Calculated properties

crystal & symmetry & functional & remark & energy of mixing from In5P4Sb and Al5P4Sb in the I-4 structure [meV/atom] \\
\hline
AlIn4P4Sb & P1 & rev-vdW-DF2 & doubtful: it includes the strain energy of another functional's geometry & 2.722 \\